HfO<sub>2</sub> on InGaZnO<sub>4</sub> (both amorphous), O atom (bonded to 4 Hf at 2.11 to 2.36 Å; 2.7 Å from the defect's centre; 3.4 Å into the amorphous HfO2 from the interface) at an O vacancy (charge +2; 1.9 Å into the amorphous HfO2 from the interface) in a stack; HSE06 ΔSCF (remark: atoms' shifts narrowly missed their lab check; one small model of the interface; includes a wider rearrangement of the stack; atoms move off their sites; the defect has rebonded away from its first site); O 1s CLS vs. mean BE inside defect-free a-HfO<sub>2</sub>: 0.15 eV
α-quartz SiO2 (P3221), Ga on Si's site next to S on O's site, in its lowest form at each charge; HSE06 (remark: depends on the cell's size; not checked against measurements); defect relaxation volume in charge state +1 at E<sub>F</sub> = E<sub>VBM</sub>: -18.1 Å³; charge-state +1 relaxation volume, Fermi level pinned to the conduction band edge: -1.2 Å³; sensitivity of the defect formation energy to biaxial tensile strain in the (001) plane, charge state +1, electron chemical potential at the VBM: 15 meV/%; strain derivative of the defect formation energy for uniaxial stress along [100] (tensile strain positive), charge state +1, E<sub>F</sub> at the VBM, minimum over defect orientations: -53 meV/%; max ∂E<sub>form</sub>/∂ε for [100] uniaxial stress, tension positive, maximum taken over orientations, charge state q = +1, ε<sub>F</sub> = VBM: 45 meV/%
Mo<sub>3</sub>Si (Pm-3n), S bound to the Si vacancy; r2SCAN+rVV10 on rescaled r2SCAN geometries (remark: not checked against measurements); common logarithm of the vacancy content per matrix atom that puts half of the S in S–vacancy complexes at 100 °C: -95.7; common logarithm of the vacancy content per matrix atom that puts half of the S in S–vacancy complexes at 400 °C: -53.1; common logarithm of the vacancy content per matrix atom that puts half of the S in S–vacancy complexes at 800 °C: -33.3
TaN (Fm-3m); PBEsol on rescaled r2SCAN geometries (remark: not checked against measurements); bulk ballistic G/A along [110] (T = 300 K): 1.67 ×10¹⁵ S/m²
non-crystalline Ta<sub>3</sub>N<sub>5</sub>, reaction Ta-N + NH3 → Ta-NH2 + H-N of one molecule with one Ta-N bond, at one 2.2 Å bond picked for a low transition state and for a low product, with the attacked Ta bonded to 6 N, and the leaving N to 3 Ta at angles of 94° and 172° to the bond; r2SCAN+rVV10 (remark: a learned potential made the glass; other bonds change too); ΔZPE of the pre-reaction complex (vs. free molecule + bare glass): 0.11 eV
Ge(100)-(2×1), with one SH and one H on each dimer, and every SH on the same side of the row, reaction S-H* + SiH3(NiPr2) → S-SiH3* + HNiPr2 (first ligand exchange), 1.28 nm² cell; r2SCAN+rVV10; ZPE contribution to the surface reaction barrier E<sub>a</sub>, referenced to the adsorbed reactant: -0.04 eV; ΔE<sub>ZPE</sub> of the TS with respect to the separated reactants: -0.03 eV; change in zero-point energy on adsorption, before reaction: 0.01 eV; ZPE(separated products) − ZPE(separated reactants): 0.10 eV
reaction Ru(CH2CHCHCH2)(PhEt)* + O* → Ru(CH2CHCCH2)(PhEt)* + OH* on Ru(10-15) precovered with 5.9 O per nm², 1.69 nm² cell, PhEt: ethylbenzene; rev-vdW-DF2 (remark: the layer rearranges into a higher form than its reference, and a lower one may exist; the search may have missed a lower arrangement of the layer); d(C–H) at the transition state for the bond being cleaved: 1.48 Å; d<sub>TS</sub>(H-O), forming bond: 1.29 Å; imaginary frequency of the transition state (magnitude, rigid slab): 1644 cm-1; net Bader charge of the adsorbate at the transition state: -0.86 e; zero-point vibrational energy correction to the forward reaction barrier: -0.15 eV
antiparallel bilayer of GaSe-type AlS on PtS2 sliding from AbC AccA to AbC BaaB stacking, sites lettered from the bottom, anions in capitals, strained to a common lattice; r2SCAN+rVV10 (remark: not checked against measurements); interlayer sliding barrier for sliding away from AbC AccA stacking: 15.95 meV per unit cell; sliding barrier per area out of AbC AccA stacking: 1.468 meV/Å^2; activation energy for interlayer sliding from AbC BaaB stacking: 14.57 meV per unit cell; peak shear stress between the layers when sliding away from AbC AccA stacking: 359 MPa
gaseous Mo(CH3O)Br3; PBE0-D3(BJ)//ωB97X-D3(BJ) (remark: the singlet is spin-contaminated, so the true gap may be twice this); ΔE(triplet → singlet): 33.6 kJ mol⁻¹
amorphous In-Zn oxide (In:Zn = 1:2), O atom (bonded to 2 In and 2 Zn; 2.15 Å from the defect) at an O vacancy (charge +2; the missing O was bonded to 1 In and 3 Zn; nearest metals Zn at 2.0 Å, Zn at 2.1 Å, Zn at 2.5 Å, In at 2.8 Å and In at 2.9 Å); r2SCAN (remark: such values missed their lab check; a learned potential made the glass; includes a lasting rearrangement of the glass); ¹⁷O quadrupole coupling C_Q (eQV_zz/h): 3.01 MHz; η<sub>Q</sub>: 0.38
amorphous In-Ga-Zn-O (In:Ga:Zn = 1:4:1), In atom (with a share of the trapped electrons; neighbours O at 2.19 and 2.22 Å; nearest metal Ga at 3.28 Å; 2.49 Å from the defect) at an O vacancy holding one H (charge -1; as H on metal; the missing O was bonded to 1 In and 2 Ga; nearest metals Ga at 1.8 Å, Ga at 2.0 Å, In at 2.5 Å, Zn at 3.3 Å and Ga at 3.4 Å); r2SCAN (remark: such values missed their lab check, which had only other elements; a learned potential made the glass; it may ionize in a larger cell; metals trap two of the electrons, and in HSE06 such forms are almost never as stable as charge +1); quadrupole coupling constant C_Q of ¹¹⁵In: 325 MHz; η<sub>Q</sub>: 0.64
4H-SiC, palladium atom occupying a silicon lattice site, 4H polytype, hexagonal (h) Si site, charge +2, no free-carrier scattering, 1e20 defects/cm³, 300 K, relaxation-time approximation; PBEsol (partly with r2SCAN force constants) + T-matrix and Boltzmann transport (remark: the same calculation in r2SCAN missed its lab check on dopants that give free carriers; the defect's scattering is probably a little low; from a small supercell, whose images affect the defect strongly); phonon frequency at 50% thermal conductivity accumulation: 2.6 THz; cutoff phonon mean free path for 50% accumulation of κ<sub>lat</sub>: 1000 nm
IrO<sub>2</sub> (P4<sub>2</sub>/mnm), beryllium atom occupying an iridium lattice site; r2SCAN; Bader charge on Be: 1.79 e; μ(Be): 0 μ_B; trace of the relaxation volume tensor: -6.8 Å³; closest Be-O contact: 1.66 Å
lone Co adatom at a square-microfaceted A step on Pd(111); transition-state theory on PBEsol (remark: the same calculation in r2SCAN+rVV10 missed its lab check on barriers; the adatom is metastable, as it's lower once it enters or rearranges the surface); k<sub>terrace</sub> per path for hopping (T = 25 °C): 1.3e+10 s⁻¹; k<sub>terrace</sub> per path for hopping (T = 100 °C): 3.9e+10 s⁻¹; k<sub>terrace</sub> per path for hopping (T = 250 °C): 1.4e+11 s⁻¹
amorphous Ga-Zn oxide (Ga:Zn = 1:2), Ga atom (neighbours O at 1.75, 1.78 and 1.80 Å; nearest metal Zn at 3.12 Å; 2.46 Å from the defect) at an O vacancy (charge +2; the missing O was bonded to 1 Ga and 2 Zn; nearest metals Zn at 2.1 Å, Zn at 2.1 Å, Ga at 2.5 Å, Zn at 2.9 Å and Zn at 3.3 Å); r2SCAN (remark: such values missed their lab check; a learned potential made the glass; includes a lasting rearrangement of the glass); C_Q (e²qQ/h) of ⁷¹Ga: 64.6 MHz; η<sub>Q</sub>: 0.26
Mg_3/InP(110) (clean surface), lowest form found, unreacted with the surface; PBEsol (remark: the same calculation in r2SCAN+rVV10 missed its lab check; may include a change of the surface itself; the intact adatom is only metastable; the flat form isn't level); binding energy per atom relative to isolated adatoms (positive = bound): 0.01 eV; reaction energy for cluster(N) → cluster(N−1) + isolated adatom, all adsorbed: 0.47 eV
Ca on Ga's site with added H near the interface of Al2O3 on GaN(0001), 3.3 Å into the GaN from interface 1, the Ga face, (0001), of GaN against Al2O3; r2SCAN (remark: one site in one model; its depth differs with its charge; not checked against measurements); dissociation energy for release of a free H atom, defect charge q = 0 in both initial and final states: 3.86 eV; energy released on binding a free H atom when E<sub>F</sub> lies at the top of the GaN valence band: 3.84 eV; energy released on binding a free H atom with the Fermi level in the middle of the GaN band gap: 3.00 eV; binding energy with respect to free atomic hydrogen for a Fermi level at the GaN conduction-band edge (positive means favourable): 1.82 eV
gas-phase dissociative ionization e⁻ + SeH(OSiMe3) → Se(OSiMe3) + H⁺ + 2 e⁻; r2SCAN-D4//ωB97X-D3(BJ) (remark: not checked against measurements); 0 K thermochemical threshold energy: 16.51 eV
InAlP<sub>2</sub>, P-4m2 phase, with 6.25% of P replaced by Se (1.4 × 10^21 cm^-3), ordered alloy, periodic array of neutral dopants, at the undoped r2SCAN lattice, no spin-orbit coupling; TASK on r2SCAN geometries (remark: the same calculation in HSE06 missed its lab check; the sampled k-points may miss some valleys); optical mass of the pristine host at the same free-electron density with compensating jellium: 0.455 m_e; unscreened plasma frequency of the undoped host with the same number of electrons in a jellium background: 2.03 eV
Ta<sub>4</sub>N<sub>5</sub> (I4/m), H bound to the Ta vacancy, H next to 1 N, including the vacancy's formation, H taken from H2 gas, removed Ta referred to the pure element; RPBE on rescaled r2SCAN geometries (remark: not checked against measurements); dissolution energy neglecting zero-point vibrations: 2.11 eV; dissolution energy with r2SCAN zero-point correction: 2.27 eV
amorphous Ga-Zn oxide (Ga:Zn = 2:1), Zn atom (bonded to 4 O; 2.47 Å from the defect) at an O vacancy holding one H (charge -1; as H on metal; the missing O was bonded to 3 Ga; nearest metals Ga at 1.7 Å, Ga at 1.8 Å, Ga at 2.2 Å, Zn at 2.9 Å and Ga at 3.1 Å); r2SCAN (remark: such values missed their lab check; a learned potential made the glass; metals trap two of the electrons); ⁶⁷Zn quadrupole coupling constant (C_Q): 28.3 MHz; η<sub>Q</sub>: 0.80
bare Pt(111), ordered monolayer of the alkyne C6H10 (R-C≡CH → RCC* + ½ H2, R = butyl), 4.28 molecules per nm², 2 per cell; rev-vdW-DF2 (remark: this kind of calculation missed its lab check; such tilts were far too large; includes a rearrangement of the surface); tail tilt ⟨θ⟩ from the surface normal: 35 deg
CHCCHO* dissociation to CHCCH* + O* at the (100) surface of rhodium; RPBE//rev-vdW-DF2; barrier height from the adsorbed reactant to the transition state: 1.15 eV; saddle-point energy with respect to the gaseous reactant: -1.54 eV
RuOF<sub>4</sub> + H<sub>2</sub>S → Ru(OH)(SH)F<sub>4</sub> (addition, gas phase); r2SCAN-D4//ωB97X-D3(BJ) (remark: not checked against measurements; spin-contaminated); enthalpy of reaction at 298 K: -52.6 kJ mol⁻¹